formula; system; method; remark; A_iso(¹¹⁵In) [MHz]; anisotropic ¹¹⁵In hyperfine interaction constant b (A∥ = a + 2b) [MHz]
c-diindium trioxide; Sn_In–C_O center, charge 0, spin 1/2, on the In site with 6 O at a mean 2.18 Å, about C1 symmetry, nucleus: In with 5 O at 2.14 to 2.43 Å and 1 C at 2.18 Å, 2.18 Å from the atom with the most spin; PBEsol on HSE06 geometries; the isotropic part lacks core polarization; -214; 3.46